r²SCAN+U run on CoSeO4·5H2O [No. 2] finished: density = 2.56 g/cm³, energy above competing phases = 1 meV/atom; vs measured: density 2.51 g/cm³ (triclinic, 298 K)